1. SiF₄ adsorbed on Mo(110)-(2×1)-O with 0.5 ML O in threefold hollows, molecular adsorption, coverage 0.89 nm⁻²: r2SCAN+rVV10 (remark: not checked against measurements; partly dissociated, with a bond stretched by over 18%; at best metastable, as a reacted form is lower in r2SCAN+rVV10) adsorption energy (negative if bound) -0.44 eV
2. SiMe4 adsorbed on fluorinated monoclinic HfO2(001), with 7.6 bridging F per nm², molecular adsorption, coverage 0.95 nm⁻²: rev-vdW-DF2//r2SCAN+rVV10 (remark: not checked against measurements; one of several forms of this termination; the surface is metastable, as it has a lower form) adsorption energy (negative if bound) -0.47 eV
3. AlMe2Cl adsorbed on Si(100)-(2×1), with one OH and one H on each dimer, and every OH on the same side of the row, molecular adsorption, coverage 0.85 nm⁻²: r2SCAN+rVV10 (remark: not checked against measurements; counts from the monomer, though the vapour can be largely dimers) adsorption energy (negative if bound) -1.62 eV
4. NH₃ adsorbed on the Al/Ni-terminated NiAl(110) surface: r2SCAN+rVV10//rev-vdW-DF2 (remark: the same calculation in rev-vdW-DF2 missed its lab check) adsorption energy (negative if bound) -0.98 eV
5. HfI4 adsorbed on amorphous SiO2 with 4.1 F per nm², coverage 0.69 per nm², intact: r2SCAN+rVV10 (remark: not checked against measurements; one small patch, and a learned potential made the glass; the surface is metastable, as it has a lower form) adsorption energy (negative if bound) -0.56 eV
6. butanal adsorbed on β-Si3N4(0001) with 6.0 F and 6.0 NH per nm², molecular adsorption, coverage 0.67 nm⁻²: ωB97M-V//r2SCAN+rVV10 (remark: not checked against measurements) adsorption energy (negative if bound) -0.68 eV
7. hexafluoroacetylacetone (enol) adsorbed on hydroxylated anatase TiO2(001), with 4.7 terminal OH per nm², molecular adsorption, coverage 0.78 nm⁻²: r2SCAN+rVV10 (remark: not checked against measurements; the real surface's reconstruction is left out) adsorption energy (negative if bound) -0.91 eV
8. NH₃ on the Al-terminated (110) surface of Al₃Ti: r2SCAN+rVV10//rev-vdW-DF2 (remark: the same calculation in rev-vdW-DF2 missed its lab check) adsorption energy (negative if bound) -0.92 eV
9. Co(CO)₃(NO) adsorbed on the clean Rh(111) surface, molecular adsorption, coverage 1.01 nm⁻²: r2SCAN+rVV10 (remark: this method missed its lab check; at best metastable, as a reacted form is lower in r2SCAN+rVV10) adsorption energy (negative if bound) -3.66 eV
10. NH₃(ads) on Ir(211): optB88-vdW//rev-vdW-DF2 (remark: the same calculation in rev-vdW-DF2 missed its lab check) adsorption energy (negative if bound) -1.43 eV
11. CoCp(CO)2 adsorbed on hydroxylated α-Al2O3(0001), with 15.3 bridging OH per nm², molecular adsorption, coverage 0.73 nm⁻²: rev-vdW-DF2//r2SCAN+rVV10 (remark: not checked against measurements) adsorption energy (negative if bound) -0.71 eV
12. SiBr₄ on O-precovered Ru(0001) (quarter monolayer, hcp hollows, 2×2 periodicity), molecular adsorption, coverage 0.99 nm⁻²: vdW-DF2 (remark: not checked against measurements; at best metastable, as a reacted form is lower in r2SCAN+rVV10) adsorption energy (negative if bound) -0.95 eV
13. InCl3 adsorbed on TiN(111), with a full layer of NH in the places of the next N, coverage 1.08 per nm², intact: vdW-DF2 (remark: not checked against measurements; an idealized termination; counts from the monomer, though the vapour can be largely dimers) adsorption energy (negative if bound) -1.28 eV
14. SiCl₂(CH₃)₂(ads) on Cu(111): RPBE//rev-vdW-DF2 (remark: the same calculation in rev-vdW-DF2 missed its lab check) adsorption energy (negative if bound) 0.30 eV, formation energy (against CH4(g), SiH4(g), HCl(g) and H2(g)) -0.71 eV
15. atomic H adsorbed on Ge(111), with one Cl on each top Ge atom, areal density of adsorbates: 0.80 nm⁻²: rev-vdW-DF2//r2SCAN+rVV10 (remark: not checked against measurements; distant slab atoms move, so it may depend on the cell's size; at best metastable, as a reacted form is lower in r2SCAN+rVV10) adsorption energy (negative if bound) -0.75 eV, adsorption energy (against half a free H2 molecule) 1.68 eV
16. AlMe2Cl adsorbed on hydroxylated rutile SnO2(110), with 4.7 terminal OH and 4.7 bridging OH per nm², coverage 0.78 per nm², intact: rev-vdW-DF2//r2SCAN+rVV10 (remark: not checked against measurements; depends on the slab's thickness; counts from the monomer, though the vapour can be largely dimers; at best metastable, as a reacted form is lower in r2SCAN+rVV10; a bond of the surface opens) adsorption energy (negative if bound) -1.59 eV